DFT results

PBEsol gives HfTiSe4 [#31] a volume of 23.7 Å³ per atom.
DD-RSH-CAM predicts that orthorhombic zinc tin nitride [#33] has a calculated band gap of 1.63 eV.
DD-r2SCANH predicts that hexagonal cadmium sulphide (+3% axial strain in the [0001] direction) has a calculated smallest direct gap of 2.426 eV. Experimentally, unstrained CdS (P63mc) has a band gap of 2.4 eV (bulk).
SevenNet-l3i5 (machine-learned potential) gives MgAgSe2O6 [#12] a bulk modulus of 39 GPa.